Simulation summary

r2SCAN meta-GGA gives the recoil ejection of Al from the surface of initially bare Al(111), then modified (added O: 1.2 per nm²) (kick along the outward normal to the Al atom, which has 9 Al-Al and 1 Al-O bonds to the surface and lies 0.76 Å below the highest atom, 0.83 nm² cell at 0 K) a pre-kick average length of its Al-Al surface bonds of 2.86 Å, an Al–O internuclear separation for the bond holding it to the surface before the recoil is applied of 1.84 Å, a net Bader charge of the kicked aluminum atom prior to recoil of 0.69 e, an average QTAIM charge of the Al atoms directly bonded to it before the impulse of 0.13 e and an average QTAIM charge of the O atoms directly bonded to it before the impulse of -1.77 e.